First-principles data

According to r2SCAN+rVV10, a (1 1 0) slab of (C2H6)(CH4)(HCl)2(PBrF2) (space group P1, no. 1) (remark: perhaps lowered by a distortion) has a surface energy of 0.1 J/m².
At the r2SCAN level, the (2 1 0) SrLaAlGeO6 surface (space group F-43m, no. 216) shows a surface energy of 1.7 J/m².
At the r2SCAN level, the (0001) surface of 6H-BaRuO3 (space group P63/mmc) shows a surface energy of 1.3 J/m².
According to r2SCAN, the (0 4 1) NbP2 surface (space group Cmc2_1, no. 36) has a surface energy of 1.5 J/m².
At the r2SCAN level, the (10-14) YZnAl surface (space group P6_3/mmc, no. 194) shows a surface energy of 1.2 J/m².
According to r2SCAN, the (1 1 1) PrNdW2N6 surface (space group Pc, no. 7) has a surface energy of 1.6 J/m².
At the r2SCAN level, the (0 1 0) La3CdRh4O14 surface (space group C2, no. 5) shows a surface energy of 1.2 J/m².
At the r2SCAN level, the (3 3 1) AgCd4P11 surface (space group F-43m, no. 216) (remark: may be polar) shows a surface energy of 0.4 J/m².